formula, space group, functional, remark, enthalpy of formation [eV atom⁻¹]
Ba3Sc3Ge2SbO14, P321, optB86b-vdW, doubtful: it includes the strain energy of another functional's geometry, -2.9